DFT results

Within PBEsol, CHfN2Ti2 [P-3m1] is found to have a second-order elastic constant C33 of 498.9 GPa, a second-order elastic constant C44 of 208.6 GPa and a Poisson's ratio (Voigt–Reuss–Hill average) of 0.218.
Zr10Ga3Sb3 [P-62m] was studied in r2SCAN, where its lattice parameter a equals 8.319 Å and its lattice parameter c equals 5.706 Å.